First-principles data

crystal & symmetry & functional & bulk modulus [GPa] \\
\hline
intermetallic TiTaMo & C2/m, No. 12 & r²SCAN & 190 \\